Computed values

r²SCAN predicts that WNb₂Zr in P4/mmm, No. 123 has a ρλ product along the least favorable axis of 9.77 ×10⁻¹⁶ Ω m².